DFT results

Formula & System & Theory & Remark & Reaction energy of the ligand's uptake [eV] \\
\hline
α-AlF3(11-20) & reaction Al(HCOO)2* + F* + HCOOH(g) → Al(HCOO)3* + HF(g) at a top Al atom (originally bonded to 5 F), 1.39 nm² cell & rev-vdW-DF2//r²SCAN+rVV10 & not checked against measurements; a state may be metastable & -0.05 \\
GaF$_{3}$(01$\bar{1}$2) with an extra GaF$_{3}$ formula unit & reaction Ga(OCH3)2* + F* + CH3OH(g) → Ga(OCH3)3* + HF(g) at the added Ga atom (originally bonded to 6 F), 2.01 nm² cell & rev-vdW-DF2//r²SCAN+rVV10 & not checked against measurements & -0.15 \\